Computed values

| Compound | Case | Method | Remark | d_min(Al–Al) [Å] | Longest Al–Al bond length [Å] | Substrate–adsorbate bond distance d(Al–C) [Å] |
|---|---|---|---|---|---|---|
| Al(111) (clean surface) | surface Al atom (bonded to 5 Al, and to C of the adsorbate; 0.4 Å above the adsorbate-free surface's top heavy atom) beside reacted Mo(CO)6 (split into C6MoO5 (on Al) and O (on Al)), adsorbed at an areal density of 0.91/nm² | r²SCAN+rVV10 | other products may be lower | 2.76 | 2.99 | 1.94 |